Computed values

| Formula | Symmetry | System | Functional | Remark | Result |
|---|---|---|---|---|---|
| surface reaction Ta(NH)F₂* → TaF₂* + NH* on the N termination of ε-phase TaN(101̄1) | - | - | harmonic transition-state theory on rev-vdW-DF2 | this method missed its lab check on barriers; the saddle has no imaginary mode on a rigid slab | log10 of the forward rate constant in s⁻¹ at 200 °C 5.4; log10 of the forward rate constant in s⁻¹ at 300 °C 6.7; log10 of the forward rate constant in s⁻¹ at 400 °C 7.6; log10 of the reverse rate constant in s⁻¹ at 300 °C, per site at unit coverages 8.0 |
| formation of SiF(OH)(GeH₃)(SiH₃) and H₂ from HF and SiH(OH)(GeH₃)(SiH₃) in aqueous solution | - | undissociated molecules at 1 mol/L in pure water, no explicit solvent | ωB97M-V/C-PCM//B3LYP-D4 | checked against only a few measurements | Gibbs free energy of reaction at 25 °C -113.2 kJ mol⁻¹ |
| C | Fd-3m | interstitial Ar | DD-RSH-CAM | the carriers may be the host's own; a lower state may be missing; this method missed its lab check on levels | ZPL energy for electron capture by the +1 charge state 3.99 eV; relaxation energy E_rel (electron capture, initial charge +1) 0.18 eV; average phonon energy for electron capture in charge state +1 125 meV; lower bound on the HR factor for electron capture at charge +1 1.4; classical ΔE_b for nonradiative electron capture at charge +1 20.34 eV; emission peak energy for radiative electron capture in charge state +1 3.81 eV |
| Zr(NMe2)4 adsorbed on TiN(111), with a full layer of NH in the places of the next N | - | coverage 0.68 per nm², intact | rev-vdW-DF2 | not checked against measurements; an idealized termination | adsorption energy (negative if bound) -0.75 eV |
| BN | F-43m | Ti on B's site, charge +1, atom: N with 4 B at 1.57 Å, 3.0 Å from the defect | r2SCAN ΔSCF | such values missed their lab check | N 1s binding energy shift with respect to the pristine bulk 0.69 eV; initial-state contribution to the N 1s core-level shift relative to the perfect crystal 0.76 eV; core-hole screening component of the nitrogen 1s XPS chemical shift vs. the defect-free crystal -0.07 eV |
| gaseous BMe2(NH3) | - | name: amminedimethylboron | binary-encounter-Bethe (BEB) theory on Hartree-Fock orbitals with an ωB97M-V threshold | not checked against measurements | Maxwellian EII rate coefficient at kT_e = 2 eV 2.1e-15 m³/s; Maxwellian EII rate coefficient at kT_e = 3 eV 7.5e-15 m³/s; Maxwellian EII rate coefficient at kT_e = 5 eV 2.8e-14 m³/s; Maxwellian EII rate coefficient at kT_e = 10 eV 1e-13 m³/s |
| Pd on W's site in free-standing monolayer 2H-WS2 | - | - | r2SCAN+rVV10 with spin–orbit coupling | an unsure charge correction; such values missed their lab check | trap level E_t − E_v (1-/2-) 2.29 eV; trap depth E_c − E_t (1-/2-) -0.57 eV; absolute (-1/-2) transition level (vacuum level = 0) -3.44 eV |
| vacancy-compensated Sc-doped Pca2₁ Hf₀.₅Zr₀.₅O₂, Sc on 12.5% of cation sites and vacancies on 3.12% of O sites | - | (001) film at +2% biaxial strain, one quasi-random Hf14Zr14Sc4O62 cell | DFT-PBEsol | not checked against measurements | average clamped static dielectric constant 28.6; through-thickness static dielectric constant at fixed strain 33.3; one third of the trace of the optical dielectric tensor 5.21; static relative permittivity ε_r along the long axis a at constant strain 22.4; static dielectric tensor component ε_22 at constant strain 30.0; static dielectric constant along the polar c axis at fixed strain 33.3 |
| O vacancy near the interface of the (001) face of monoclinic HfO₂ on amorphous SiO₂ | - | 5.9 Å into the monoclinic HfO2 from interface 2, at a site bonded to 3 Hf | DFT-HSE06 | one site in one model; this method missed its lab check | E_opt(0→-1) above the valence-band top of monoclinic HfO₂ 6.11 eV; E_relax after vertical transition (0 → -1) 0.71 eV; E_opt(-1→0) above the valence-band top of monoclinic HfO₂ 4.43 eV; E_relax after vertical transition (-1 → 0) 0.98 eV; mass-weighted displacement ΔQ between charge states 0 and -1 3.1 amu^½ Å |
| bare Cu(111) slab | - | reaction Si(nBu)(OH)3 → Si(nBu)(OH)2* + OH* (Si(nBu)(OH)3 = butyltrihydroxysilane), 0.88 nm² cell | RPBE//r2SCAN+rVV10 | r2SCAN+rVV10 missed its lab check on barriers | energy of the transition state with respect to the separated reactants 2.23 eV |
| amorphous In-Ga-Zn-O (In:Ga:Zn = 1:3:6) | - | O atom (neighbours Zn at 1.91 Å (which has 3 O), Zn at 1.96 Å (5 O), In at 2.08 Å (4 O); 2.77 Å from the defect) at an O vacancy (charge 0; the missing O was bonded to 1 In, 1 Ga and 2 Zn; nearest metals Ga at 1.7 Å, Zn at 1.7 Å, Zn at 1.9 Å, In at 2.8 Å and Ga at 3.5 Å), 1 eV broadening, energy scale calibrated to ZnO's measured peak | r2SCAN with a full core hole | such values missed their lab check; a learned potential made the glass | oxygen K-edge photoabsorption onset (defined by σ reaching 0.25 Mb) 530.97 eV; center of mass of the O K-edge XAS spectrum between 528 and 548 eV 538.43 eV; energy position of peak 1 of 3 in the O K-edge X-ray absorption near-edge structure 535.0 eV; absorption peak position E_peak at the O K edge (peak 2 of 3) 541.5 eV; oxygen K-edge NEXAFS peak position (3rd peak out of 3) 545.7 eV |
| Mo(110) (clean surface) | - | Cl atom (bonded to 3 Mo of the surface; one of 2 alike) of reacted TiCl4 (split into Cl2Ti (on Mo) and 2 × Cl (on Mo)), coverage 0.89 per nm² | RPBE ΔSCF on r2SCAN+rVV10 geometries | its lab check passed, but had no case like this; other products may be lower | E_B(Cl 2p3/2) (E_F = 0, calibrated to one experimental line) 199.49 eV |
| B-Ta₂O₅ | - | Moᵢ defect | DD-RSH-CAM | a lower state may be missing; this method missed its lab check on levels | ZPL energy for electron capture by the +5 charge state 3.00 eV; relaxation energy E_rel (electron capture, initial charge +5) 1.12 eV; average phonon energy for electron capture in charge state +5 80 meV; lower bound on the HR factor for electron capture at charge +5 14.0; classical ΔE_b for nonradiative electron capture at charge +5 0.79 eV; emission peak energy for radiative electron capture in charge state +5 1.88 eV |
| Ru(C2H5)Cp(CO)2 adsorbed on Ru(10-11) | - | - | r2SCAN+rVV10//rev-vdW-DF2 | the same calculation in rev-vdW-DF2 missed its lab check; some starts fell apart, so it may be short-lived | adsorption energy E_ads (negative = bound) -3.90 eV; reaction energy to form it from solid ruthenium and gaseous CH₄, H₂O and H₂ 8.64 eV |
| Ni₄Sc₃Ge₄ | #71 | r2SCAN structure, axes a < b < c | LAK + Boltzmann transport with a constant relaxation time | the same calculation in r2SCAN missed its lab check on Hall coefficients for a constant mean free path | ordinary Hall coefficient R_0 at 295 K in a weak field parallel to a (negative for electron-like carriers) 4.46 ×10⁻¹⁰ m³/C; normal Hall coefficient at 295 K (low field along b, negative for n-type conduction) 2.45 ×10⁻¹⁰ m³/C; weak-field ordinary Hall constant at 295 K for a c-axis field (positive if hole-like) 2.36 ×10⁻¹⁰ m³/C; orientation-averaged normal Hall coefficient at 295 K (low field, negative for n-type conduction) 3.09 ×10⁻¹⁰ m³/C |
| O₃* → O₂* + O* on Ni(111) | - | - | harmonic transition-state theory on optB88-vdW//rev-vdW-DF2 | the same calculation in rev-vdW-DF2 missed its lab check on barriers; a stray imaginary mode, so a lower structure may lie near; it probably has a faster way to split; no saddle, as the path falls straight to the products | log10 of the forward rate constant in s⁻¹ at 200 °C 7.1; log10 of the forward rate constant in s⁻¹ at 300 °C 8.1; log10 of the forward rate constant in s⁻¹ at 400 °C 8.7 |